Calculated properties

Sn-doped W(100) (one substitutional dopant, site 1.5 Å below the surface) was studied in rev-vdW-DF2 (remark: this method missed its lab check on pure metals), where its substitution energy E_sub (Sn from solid α-Sn, W to solid W) equals 1.39 eV and its segregation energy relative to the equivalent site 4.6 Å below the surface (negative if this site is favored) equals -0.75 eV. The reaction RuCp2 → Ru(C5H5)* + C5H5* (RuCp2 = bis(cyclopentadienyl)ruthenium) on bare TiN(100) (1.16 nm² cell, gas at 10 Pa) was studied in transition-state theory on r2SCAN+rVV10 (remark: this method missed its lab check on sticking probabilities; a structure isn't fully relaxed; with estimated vibrations), where its log10 of the net rate per site in s⁻¹ at 150 °C, ignoring competing reactions equals -16.9, its log10 of the net rate per site in s⁻¹ at 250 °C, ignoring competing reactions equals -13.6, its log10 of the net rate per site in s⁻¹ at 350 °C, ignoring competing reactions equals -11.3 and its log10 of the net rate per site in s⁻¹ at 450 °C, ignoring competing reactions equals -9.7. Within HSE06 on r2SCAN+rVV10 geometries, an unsupported 6-cation-layer Hf0.5Zr0.5O2 (110) slab cleaved from the tetragonal P42/nmc phase (3.6 × 3.6 × 5.2 Å cell setting, Hf/Zr ordered in alternate layers, 2 excess O bound as peroxide per 26 Å² of each surface) (remark: this method missed its lab check; it may have no barrier to the lower form; only metastable; the k-mesh can miss a band edge) is found to have an E_vac − E_VBM(bulk) averaged over both surfaces of 10.46 eV. Within DFT (PBEsol), interstitial B diffusion in cubic diamond (C) (path: the lowest for long-range travel, charge -1) (remark: the same calculation in r2SCAN missed its lab check) is found to have a lowest principal component of the activation elastic dipole tensor, transition state minus the orientation average of the ground state (positive if the crystal expands) of -29.1 eV, a middle principal value of the elastic dipole difference between the transition state and the orientational average of the ground state, positive for expansion of 5.5 eV and a highest principal value of the activation elastic dipole tensor (saddle point minus orientation-averaged ground state, positive for expansion) of 17.8 eV. Within DFT (r2SCAN), an O atom (bonded to 1 In, 1 Ga and 1 Zn; 2.74 Å from the defect) at interstitial H (charge +1; as a hydroxyl; nearest metals In at 2.6 Å, Zn at 2.6 Å, In at 2.6 Å, Ga at 2.7 Å and Zn at 2.9 Å) in amorphous InGaZnO4 (cooled at 3 K/ps) (remark: not checked against measurements; a learned potential made the glass; includes a lasting rearrangement of the glass; without the cell's charged background, about 0.2 eV higher per unit of positive charge; with the core hole its sign may differ) is found to have an O 1s XPS binding energy shift (initial-state approximation) referenced to the mean of all O sites in the defect-free film of -0.35 eV and an O 1s binding energy shift in the initial-state approximation, relative to the same atom without the defect of -0.10 eV. Within transition-state theory with Eckart tunneling on ωB97M-V//ωB97X-D3(BJ), the gas-phase ligand exchange Ru(C2H5)Cp(CO)2 + AlH3 → RuHCp(CO)2 + AlH2(C2H5) (remark: not checked against measurements) is found to have a log10(k∞/k_coll) at 100 °C of -18.6, a log10(k∞/k_coll) at 200 °C of -15.7, a log10(k∞/k_coll) at 300 °C of -13.8 and a log10(k∞/k_coll) at 400 °C of -12.4. A surface O atom (bonded to Si, and to Hf of the adsorbate; 0.3 Å below the adsorbate-free surface's top heavy atom) beside the adsorbed product of the step O-H* + Hf(NEt2)4 → O-Hf(NEt2)3* + HNEt2 on hydroxylated α-cristobalite SiO2(101) (single silanols, 4.9 OH/nm²) (surface coverage 0.61 nm⁻²) was studied in r2SCAN on r2SCAN+rVV10 geometries (remark: the product may have lower forms), where its ground-state q_Bader(O) equals -1.49 e and its net Bader charge of the core-ionized oxygen atom, core-hole charge included equals -0.85 e. interstitial N inside the layer in free-standing monolayer 1T-SnSe2 was studied in rev-vdW-DF2 (remark: the same atoms are lower as another defect; not checked against measurements), where its binding energy of the free neutral atom to the sheet (positive if bound) equals 3.09 eV.